DFT results

Task: estimate the PBEsol + dilute-defect thermodynamics result for interstitial Si in Hf2Si (I4/mcm) (remark: not checked against measurements).
Answer: effective energy of formation of the defect at low temperature, stoichiometric crystal 4.69 eV

Q: What does r²SCAN+rVV10//rev-vdW-DF2 give for the decomposition of chemisorbed or physisorbed HfHCl to surface-bound HfCl and H on Hf/N-terminated HfN(100) (remark: the same calculation in rev-vdW-DF2 missed its lab check)?
A: The barrier height from the adsorbed reactant to the transition state is 1.33 eV.

Q: What does optB88-vdW//rev-vdW-DF2 give for IrH(PF3)4 adsorbed on P-precovered Ir(111) with 5.0 P atoms per nm² (1.61 nm² cell) (remark: the same calculation in rev-vdW-DF2 missed its lab check on clean surfaces; an adsorbed state may be short-lived)?
A: The change in E_ads with respect to the pristine surface (positive = less strongly bound) is 0.08 eV.

Q: What does RPBE//rev-vdW-DF2 give for cyclo[C(CHCH3)CHCHCHCH](ads) on IrAl(110), Al/Ir-terminated (remark: the same calculation in rev-vdW-DF2 missed its lab check on binding energies)?
A: The harmonic-oscillator adsorption free energy at 10 Pa, 200 °C is 0.59 eV, the harmonic-oscillator adsorption free energy at 10 Pa, 300 °C is 0.89 eV and the harmonic-oscillator adsorption free energy at 10 Pa, 400 °C is 1.18 eV.

Q: What does r²SCAN give for the point defect Ru(C) in Ti2AlC (P63/mmc) (remark: not checked against measurements)?
A: The solution energy of Ru relative to bulk Ru and diamond is 5.88 eV.

Q: What does optB88-vdW//rev-vdW-DF2 give for the reaction cyclo[CH(SiI)CHCHCHCH]* → (Cp)* + SiI* on Si-terminated TaSi2(10-12) (remark: the same calculation in rev-vdW-DF2 missed its lab check; only an estimate, as no saddle converged)?
A: The barrier height from the adsorbed reactant to the transition state is 0.61 eV.

Q: What does HSE06 give for interstitial H in amorphous InGaZnO4 (cooled at 270 K/ps) (168-atom sample no. 7) (remark: a learned potential made the glass; the activation energy is too high, to judge by measurements)?
A: The migration energy for long-range transport measured from the global-minimum site, charge state +1 is 1.40 eV.

Q: What does PBEsol give for a single Ru adatom on Cu(100) with 0.25 ML Ta substituted into the top layer (remark: the same calculation in r2SCAN+rVV10 missed its lab check on metal adatoms; the adatom is metastable, as it's lower once it enters or rearranges the surface; the adatom is partly embedded, or the surface buckles under it; the added element's arrangement is assumed)?
A: The adsorption energy relative to the free atom (negative = bound) is -7.437 eV.

Task: estimate the PBEsol on r²SCAN geometries result for Ni in solid solution in ZrN (zirconium nitride) (Fm-3m) (rich limits set by the pure elements or spontaneous vacancies, ignoring other compounds) (remark: not checked against measurements).
Answer: equilibrium interstitial diffusion activation energy Q in the Zr-rich limit, measured from its lowest-energy site 4.81 eV and equilibrium interstitial diffusion activation energy Q in the N-rich limit, measured from its lowest-energy site 5.63 eV

Q: What does r²SCAN+rVV10//rev-vdW-DF2 give for CNH adsorbed on NiSi(111) exposing both Ni and Si atoms (remark: the same calculation in rev-vdW-DF2 missed its lab check)?
A: The energy of formation from CH4(g), NH3(g) and H2(g) is 1.80 eV.

Q: What does HSE06-D3(BJ)//r²SCAN+rVV10 give for the reaction O-[C2H5]* + MoO2Cl2 → O-MoO2Cl* + [C2H5]Cl at a full inhibitor layer of iodoethane (bound by EtI + H* → C2H5* + HI; 4.5 per nm²) on a-Al2O3 with a surface OH coverage of 7.2 per nm² (1.11 nm² cell) (remark: not checked against measurements; from a constrained structure, not a true saddle; one patch of a glass that a learned potential made; the slab has a lower form)?
A: The E_TS − E(separated reactants) is 0.70 eV and the E_a from the adsorbed state is 1.76 eV.

Task: estimate the optB88-vdW//rev-vdW-DF2 result for the reaction of 2 RuH2(PF3)4(g) with 9 SiH2Cl2(g) to give Ru2Si3(s), 6 SiHCl3(g), 8 PF3(g) and 8 H2(g) (remark: this method missed its lab check, putting depositions too far uphill).
Answer: electronic energy change of the reaction, ΔE 0.92 eV, Gibbs reaction energy at 200 °C, all gases at 1 bar each -6.63 eV, Gibbs reaction energy at 300 °C, all gases at 1 bar each -8.03 eV and Gibbs reaction energy at 400 °C, all gases at 1 bar each -9.42 eV

Task: estimate the LDA result for wurtzite-structure AlN containing 8.33 at.% zinc and 8.33 at.% titanium relative to total cations ((0001) film at +3% biaxial strain, one quasi-random Al40Zn4Ti4N48 cell) (remark: not checked against measurements).
Answer: a-axis length 3.213 Å and c 4.823 Å

Q: What does PBEsol ΔSCF on r²SCAN+rVV10 geometries give for a Ru atom (bonded to 6 C, and to 2 Al and 2 Ru of the surface) of intact adsorbed (2,4-dimethylpentadienyl)(ethylcyclopentadienyl)ruthenium on bare, unpassivated (110) RuAl (coverage 1.00 per nm²) (remark: its lab check passed, but had no case like this; partly dissociated, with a bond stretched by over 18%; less sure for a transition metal in a compound)?
A: The Ru 3d5/2 core-level shift with respect to the substrate line is 0.85 eV.

Q: What does r²SCAN+rVV10 give for a Hf atom (in Br4Hf; bonded to 4 Br, and to 4 W of the surface) of reacted HfBr4 (split into Br2Hf (on W) and 2 × Br (on W)) on bare (110)-oriented tungsten surface (coverage 0.88 per nm²) (remark: other products may be lower)?
A: The smallest bond length d(Hf–Br) is 2.59 Å, the Hf-Br bond length (max) is 3.23 Å, the shortest Hf–W bond length to the surface is 2.75 Å, the longest adsorbate–surface Hf–W bond is 3.10 Å and the height relative to the topmost heavy atom of the surface before adsorption is 2.2 Å.

Q: What does r²SCAN give for the point defect P(Si) in sinoite (disilicon dinitride oxide) (charge +1)?
A: The net atomic charge from Bader analysis for one O atom 3.3 Å from the center of the defect is -1.64 e and the net atomic charge from Bader analysis for one N atom 3.4 Å from the center of the defect is -2.31 e.

Task: estimate the HSE06 result for B-doped monoclinic HfO2 (P21/c) with B on 6.25% of cation sites and charge-compensating vacancies on 1.56% of O sites (stress-free, one quasi-random Hf30B2O63 cell) (remark: not checked against measurements).
Answer: calculated electronic band gap (counting any defect levels) 5.69 eV

Task: estimate the HISS result for interstitial Rh in beta-Si3N4 (P63/m) (net spin 1 μB at charge 0 and 0 μB at charge -1) (remark: such values missed their lab check).
Answer: Franck–Condon shift d_FC in charge state 0, from the geometry of charge state -1 1.09 eV, Huang–Rhys factor on the q = 0 potential energy surface, starting from the q = -1 structure 50, effective mode energy in charge state 0, one-dimensional 0/-1 configuration coordinate 18 meV, Franck–Condon shift d_FC in charge state -1, from the geometry of charge state 0 1.27 eV, Huang–Rhys factor on the q = -1 potential energy surface, starting from the q = 0 structure 51 and effective mode energy in charge state -1, one-dimensional 0/-1 configuration coordinate 22 meV

Task: estimate the HSE06 result for the point defect Ca(Ga) in cubic gallium arsenide (remark: a lower state may be missing; spin-orbit coupling matters here, and is left out; may be too deep; a charge may not be stable; a less sure level; not checked against measurements).
Answer: (1+/0) defect level above the top of the valence band 0.00 eV and donor ionization energy (1+/0) 1.35 eV

Q: What does LAK give for lanthanum on zirconium's site in a stack of monoclinic ZrO2(010) sandwiched between TiN(001) electrodes with 5.5 more oxygen atoms per nm² (8.5 Å from the electrode's outer plane at interface 1, in the monoclinic ZrO2, at a site bonded to 7 O, 9.2×10¹³ per cm²) (remark: one site in one model; not checked against measurements)?
A: The energy to form the defect with electrons exchanged at the electrode Fermi level and atoms with dhcp lanthanum and hcp zirconium is 1.65 eV.

Q: What does r²SCAN-D4//ωB97X-D3(BJ) give for the gas-phase oxygen transfer Ir(C2H4)Cp + N2O → IrO(C2H4)Cp + N2 (remark: the same calculation in ωB97M-V missed its lab check on transition metals' reaction enthalpies)?
A: The Δ_rH(298 K) is -192.3 kJ mol⁻¹.

Q: What does LAK + defect scattering theory give for carbon displaced off-center from the aluminum lattice site in Pd2Al3 (P-3m1) (the 1a Al site) (remark: not checked against measurements)?
A: The average residual resistivity per at.% over crystal directions, dilute limit is 13.5 μΩ cm per at.%.

Q: What does HSE06-D3(BJ)//r²SCAN+rVV10 with a ωB97M-V cluster correction give for the etch step (*O)2Si(CH3)2 + HF(g) + H2O(g) → (*O)SiF(CH3)2 + *OH + H2O(g) (HF breaking the Si-O back bond, with H2O as the proton's relay) on amorphous SiO2 slab with 4.1 Si-bound CH3 groups per nm² of surface (at the Si that starts bonded to O at 1.64, O at 1.65, C at 1.84 and C at 1.85 Å, whose 1.65 Å bond breaks, 1.45 nm² cell) (remark: not checked against measurements; a lower adsorbed state, with the proton already passed, may exist; one patch of a glass that a learned potential made; one site of one small amorphous model)?
A: The E_coads (both molecules before reaction, negative when bound) is -1.03 eV.

Q: What does r²SCAN give for the (110) surface of TaC (Fm-3m) (15.8 Å slab, with a stepped cut in a cell of 4.46 × 6.31 Å, for the Ta atom 1.61 Å below the outermost atom) (remark: may depend on the slab's thickness; r2SCAN probably overstates the clean faces' magnetism)?
A: The Bader charge is 1.78 e and the minimum Ta-C distance is 2.122 Å.